First-principles data

## clean NiSi(010) surface (indexed in Pnma with b as the shortest axis), O atom (bonded to C; O-C 1.14 Å; one of 2 alike) of intact adsorbed Co(CO)3(NO), coverage 0.89 × 10¹⁴ cm⁻²
RPBE ΔSCF on r2SCAN+rVV10 geometries results
remark: its lab check passed, but had no case like this; the thin slab distorts; the surface is metastable, as it has a lower form; partly dissociated, with a bond stretched by over 18%; a bond of the surface opens
binding energy of the O 1s photoemission line (zero at the Fermi level, calibrated using one measured line): 532.66 eV

## hydroxylated m-HfO₂(1̄11) slab with 2.3 singly coordinated and 2.3 bridge-bonded OH groups per nm² of surface, O atom (bonded to C, and to Hf of the surface) of intact adsorbed acetone, coverage 0.76 × 10¹⁴ cm⁻²
PBEsol ΔSCF on r2SCAN+rVV10 geometries results
remark: its lab check passed, but had no case like this; a bond of the surface opens
binding energy Eb of the oxygen 1s level with respect to the vacuum level of the surface without adsorbates (calibrated to one measured line): 536.11 eV
O 1s binding energy shift relative to the substrate peak: 0.76 eV